DFT results

ZB InP (110) surface, thickness t = 8.4 Å | HSE06@PBE | computed band gap E_g 1.8 eV [measured: bulk InP (zincblende, F-43m): band gap 1.34 eV (300 K, direct)]
Hf3Nb2C2N3 [Imm2, orthorhombic] | DFT (r2SCAN) | average volume per atom 12 A^3/atom